First-principles data

Crystal	Space group	Theory	Mean electron effective mass [m_e]
Cs2Pb2Br3Cl3	Cm	PBEsol	0.64
InAlO3	R3m	r²SCAN	0.29